{"formula": "LuOs2Al10", "sg": "Cmcm", "xc": "DFT-r2SCAN", "spin polarisation of the current, negative for the minority spin [%]": 0.00, "lowest plasma frequency of any direction [eV]": 1.86, "highest plasma frequency of any direction [eV]": 2.30, "resistivity times mean free path [10⁻¹⁶ Ω m²]": 38.7, "resistivity times mean free path, along the best axis [10⁻¹⁶ Ω m²]": 33.7, "resistivity times mean free path, along the worst axis [10⁻¹⁶ Ω m²]": 46.8}
{"formula": "Zr3O2", "sg": "R-3c", "xc": "DFT-r2SCAN", "resistivity at 300 K of a square wire 8 nm wide in r2SCAN, with any correction for spin-orbit coupling [μΩ cm]": 104.6, "Drude lifetime of the electrons at 300 K in r2SCAN, with any correction for spin-orbit coupling [fs]": 27.6, "phonon-limited resistivity at 77 K by Ziman's formula in r2SCAN, with any correction for spin-orbit coupling [μΩ cm]": 8.61, "plasma energy in r2SCAN, with any correction for spin-orbit coupling [eV]": 1.61, "rise of the phonon-limited resistivity with temperature at 300 K [% per K]": 0.390, "ratio of the highest to the lowest resistivity by direction in r2SCAN, with any correction for spin-orbit coupling": 1.38}